When Ru on Al's site in wurtzite AlN (space group P63mc) (charge 0, spin 1/2, about C1 symmetry, nucleus: Al with 4 N at 1.84 to 1.89 Å, 3.21 Å from the atom with the most spin) is calculated with HSE06, the quadrupole coupling eQVzz/h of ²⁷Al is -2.43 MHz, the field-gradient asymmetry η is 0.33, the net spin on the atom (in its Voronoi cell) is 0.016 electrons, the net s spin on the atom (in its PAW sphere) is 0.002 electrons, the net p spin on the atom (in its PAW sphere) is 0.003 electrons and the net d spin on the atom (in its PAW sphere) is 0.004 electrons. We ran DD-PBE0 on HSE06 geometries on the C–Mg complex (C$_{O}$–Mg$_{Al}$) in α-Al$_2$O$_3$ (space group R-3c, No. 167) (charge -1, spin 1, about C1 symmetry, nucleus: Al with 5 O at 1.85 to 1.99 Å and 1 C at 2.07 Å, 2.07 Å from the atom with the most spin) and found that its quadrupole coupling eQVzz/h of ²⁷Al is -3.63 MHz and its net spin on the atom (in its Voronoi cell) is 0.064 electrons.